hexagonal BN, (B_N + B_N) complex, at the measured lattice, charge +1, spin 1/2, about Cs symmetry; HSE06 hybrid DFT; net unpaired spin on all boron atoms combined 0.66 electrons; net unpaired spin on all nitrogen atoms combined 0.34 electrons